Calculated properties

Within RPBE at r2SCAN's lattice, a hydrogen interstitial defect next to a hydrogen interstitial defect in rhombohedral perovskite lanthanum aluminate (charge +2, Ci symmetry, local vibrational mode: the 3rd highest of 5, shared by the defect's H and H) is found to have a ν_harm of 1134 cm⁻¹. A scandium dopant on an aluminum site next to a titanium dopant on an aluminum site in wurtzite aluminum nitride (-1 charge state, spin-1, near-Cs symmetry) was studied in r2SCAN on HSE06 geometries, where its integrated spin density summed over all Al sites equals 0.16 electrons, its integrated spin density summed over all N sites equals 0.26 electrons, its integrated spin density summed over all Sc sites equals 0.23 electrons and its integrated spin density summed over all Ti sites equals 1.36 electrons.